Simulation summary

r2SCAN meta-GGA predicts that VMoSn3Te10 (space group No. 8) (remark: doubtful) has a volume of 31.1 Å³ per atom.
r2SCAN meta-GGA predicts that the neutral Y vacancy (site 3 of 3) in Y5S6 (space group No. 12) (33 atoms per supercell) has a mean outward relaxation of the nearest neighbours around the defect of 0.067 Å and a largest displacement magnitude among host-lattice atoms of 0.095 Å.
r2SCAN meta-GGA predicts that Zr3RhPd2Al3(10-10) surface (space group No. 189) (film thickness 6.2 Å) has a surface energy γ of 2.04 J m-2.
r2SCAN meta-GGA gives Be2HgZnTeSe3 (space group No. 8) an effective mass of electrons of 0.15 m0.